clean Si(001)-2x1, reaction SiH3CH3(g) → SiH2CH3* + H* (dissociative adsorption) at neighbouring atoms of two dimers in one row (bare Si and bare Si), cell cross-section 2.36 nm² parallel to the surface; r2SCAN+rVV10 (remark: not checked against measurements; a state with two lone dangling bonds may have a lower, spin-polarized form); reaction energy relative to the separated reactants: -2.19 eV
Si–N bond-breaking reaction between OH⁻ and a cluster mimicking silicon nitride (Si(OH)2F-NHSiH3) under aqueous conditions, microsolvated by 3 extra waters, 1 mol/L etchant, associative route; ωB97M-V/C-PCM//B3LYP-D4 (remark: this method missed its lab check; ωB97M-V's Si-N barriers are far below those from measured etch rates); largest free energy barrier at 25 °C measured from the reactants or any preceding minimum: 42.1 kJ mol⁻¹; log10 of the reaction rate per bond in 1/s from the Eyring equation at 25 °C with 1 M etchant: 5.4
Al (space group Fm-3m, No. 225), impurity-diffusion jump of one magnesium atom into a neighboring aluminum vacancy, 2.83 Å hop along (0, 0.5, 0.5) in fractional coordinates; RPBE + a wind-force scattering model (remark: the same calculation in r2SCAN missed its lab check; the calculated sign isn't robust); electromigration wind-force coefficient K, Z*_wind × ρ, with j parallel to the jump vector (negative = force in the direction of electron flow): 5 μΩ·cm
amorphous In-Ga oxide (In:Ga = 3:1), O atom (bonded to 4 In at 2.10 to 2.47 Å), defect-free, quenched sample 1; LAK on r2SCAN geometries (remark: such values missed their lab check; a learned potential made the glass); ¹⁷O quadrupolar coupling constant C_Q: 0.86 MHz
AlLi (space group Fd-3m, No. 227), Al self-interstitial (Al_i); r²SCAN (remark: a host atom left its site as it relaxed; another form has nearly the same energy); ΔV_rel, 256-site supercell: 33.2 Å^3; distance from the point-defect atom to the closest lithium atom: 2.35 Å
gas-phase dissociation SiMe2(vinyl)⁻ → SiMe(vinyl) + CH3⁻; ωB97M-V//ωB97X-D3(BJ) (remark: not checked against measurements); energy change on dissociation at 0 K: 3.52 eV
K atom inserted into amorphous Si3N4, defect charge +1, ensemble average over cells; PBEsol on r2SCAN geometries (remark: not checked against measurements; a learned potential made the glass; a saddle is unconfirmed; the guest binds to a flaw of the glass in some cells; a lower path may be missing); activation barrier for moving 10 Å from the ground-state site: 5.09 eV
amorphous In-Zn oxide (In:Zn = 1:2), O atom (bonded to 1 In and 2 Zn; 3.82 Å from the defect) at interstitial H (charge +1; as a hydroxyl; nearest metals Zn at 2.4 Å, Zn at 2.6 Å, Zn at 2.6 Å, Zn at 2.6 Å and Zn at 2.7 Å); r²SCAN (remark: such values missed their lab check; a learned potential made the glass; the structure isn't a minimum in HSE06); ¹⁷O quadrupolar coupling constant C_Q: 2.97 MHz; η (EFG): 0.44
alpha-Al2O3, vacancy–H defect pair (V_Al–H_i), ground-state structure at each charge state q; HSEsol (remark: not checked against measurements); relaxation volume for q = -1, EF at the VBM: 3.3 Å^3; relaxation volume in charge state -1 with the Fermi level at the conduction band minimum: -4.7 Å^3
InAl7N8 (space group Cm), Zr on In's site, an ordered alloy, with chemical potentials relative to the elements of -3.96 eV for Zr and 0 eV for In; r2SCAN with HSE06 band edges (remark: not checked against measurements); formation energy (charge +1, Fermi level at VBM): -1.52 eV; defect formation energy E^f for a mid-gap Fermi level: 0.75 eV
baddeleyite (O2Zr), Li hopping between interstitial positions, path: the lowest for long-range travel within one plane, charge +1; HSE06 (remark: a rival form or path lies close; not checked against measurements); migration volume (positive if pressure raises the barrier): 2.2 Å^3; dE_m/dε for in-plane biaxial strain, (001) plane (ε > 0 in tension): -44 meV/%; change in migration barrier per unit tensile strain, uniaxial stress along [100]: 24 meV/%
a-SiO2 with a surface OH coverage of 4.1 per nm², reaction [C4H9O3P]H* + HfCp(NMe2)3 → [C4H9O3P]Hf(C5H5)(NMe2)2* + HNMe2 (HfCp(NMe2)3 = (cyclopentadienyl)tris(dimethylamido)hafnium) at a full inhibitor layer of butylphosphonic acid (bound by BuPO3H2 + OH* → PC4H10O3* + H2O; 3.4 per nm²), less one molecule per cell,, cell footprint 1.45 nm²; optB88-vdW//r2SCAN+rVV10 (remark: not checked against measurements; one patch of a glass that a learned potential made; the slab has a lower form); ΔE_rxn (separated reactants → adsorbed products): -2.18 eV; reaction energy between isolated reactants and isolated products: -1.49 eV
an isolated pair of neutral Ar and Tl atoms, lowest electronic state found, relative to the separate atoms; scalar-relativistic ωB97M-V (remark: not checked against measurements; lacks spin-orbit coupling, which matters here); potential energy of interaction with the atoms 2.8 Å apart: 0.242 eV; potential energy of interaction with the atoms 3 Å apart: 0.086 eV; potential energy of interaction with the atoms 3.25 Å apart: 0.004 eV
monoclinic HfO2, C–H defect pair (C_O–H_i), charge +1, at a 3-fold site of O, C1 symmetry, local vibrational mode: the 3rd highest of 3, an asymmetric O-C-Hf stretch; r²SCAN (remark: its lab check passed, but had no case like this; may lie within the host's longitudinal optical band); ¹⁶O → ¹⁸O isotope shift of the harmonic frequency for an O atom 1.53 Å from the defect C atom: -9.5 cm^-1
gas-phase dissociative electron attachment e⁻ + PMe2(NHMe) → PMe2⁻ + NHMe; PBE0-D3(BJ)//ωB97X-D3(BJ) (remark: not checked against measurements); reaction threshold energy from thermochemistry at 0 K: 2.58 eV
TaF5 adsorbed on a bare TiSi2 (C54) (001) slab, molecular adsorption, coverage 0.64 nm⁻²; rev-vdW-DF2 (remark: the thin slab distorts; the surface is metastable, as it has a lower form; at best metastable, as a reacted form is lower in r2SCAN+rVV10); closest bonding distance of adsorbate Ta to surface Si: 2.63 Å